Calculated properties

| crystal | space group | case | theory | result |
|---|---|---|---|---|
| Mg13Hg4Al12 | No. 217 | (3 1 0) slab | r²SCAN | workfunction 3.8 eV |
| Mn2Pd3Pb | No. 47 | - | r²SCAN | calculated VBM–CBM gap 0.0 eV |
| Y2InN | No. 63 | - | r²SCAN | atomic volume 21 A^3/atom |
| GaTiO3F | P4/m | - | r²SCAN | ρ_calc 4.02 g/cm3; cohesive energy per atom 5.67 eV atom⁻¹ |